crystal  space group  case  method  remark  magnetization M [μ_B/atom]  measured
Mg3CuCl8  -  sheet, +0.8% biaxial strain in its plane  PBE  -  0.08  -
Fe$_{6}$PtGe  P4/mmm  uniaxial [001] strain of -1.6%  PBE  -  1.82  -
Fe$_{7}$Pt  Cmmm  at the lattice parameters of Fe$_{7}$Co  PBE  -  2.00  -
FePd  P6$_{3}$/mmc  -  PBE  -  1.62  FePd (disordered fcc, Fm-3m): saturation moment per atom = 1.5 μB (298 K, atomically disordered)
CuCrS$_{2}$  P$\bar{3}$m1  -  r²SCAN  -  0.75  -
Cu$_{2}$CoGa  Fm$\bar{3}$m  -  PBE  -  0.16  -
CoPdNi$_{2}$  Pmm2  +2.4% biaxial strain in (010), no Poisson relaxation  PBEsol  -  0.88  -
cubic perovskite KMnF3  Pm-3m  -  LDA+U  -  0.00  -
Pb$_{2}$FeTaO$_{6}$  Pmm2  -  PBE  not the ground state  0.44  -
MnGa$_{2}$Se$_{4}$  I$\bar{4}$2m  under biaxial strain of -1.6% in the (001) plane  LDA  -  0.00  -
Mo3Fe3Ge2  Pmmm  -  PBE  -  0.75  -
VNbO4  Cm  -  r²SCAN  -  0.33  -
Mo$_{2}$FeB$_{2}$  P4/mbm  -  PBEsol  -  0.35  -
LiMn3O8Y  P3m1, #156  -  PBE+U  -  0.69  -
CoSbO4  I-4m2  -1.6% biaxial strain in the (100) plane  PBE  doubtful  0.16  -
Cl3FeRb  P63/mmc  (0001) plane strained biaxially by -2%  HSEsol  -  0.80  -
KFeZr$_{2}$O$_{6}$  Amm2  -  HSE06  not the ground state  0.50  -
perovskite SrVO$_{3}$  -  +1% biaxial strain in (111), no Poisson relaxation  PW91  -  0.00  -
CoAl  Pm$\bar{3}$m  at the lattice parameters of IrAl  PBE  -  0.04  -
Mn3Co3Sn2  Amm2  -3% biaxial strain in the (001) plane  PBEsol  -  1.23  -
InVTe$_{2}$Se$_{2}$  P$\bar{6}$m2  -  PBE+D3(BJ)  -  0.20  -
B20 MnSi  P213  -  LDA  -  0.25  saturation moment per atom = 0.2 μB (B20, spontaneous moment per Mn; helimagnetic in zero field)
PbFeZr$_{2}$O$_{6}$  P4/mmm  at the lattice parameters of PbCaZr$_{2}$O$_{6}$  PBEsol  -  0.40  -
KNaNiF$_{4}$  Fmm2  under 7.5 GPa  PBE  -  0.00  -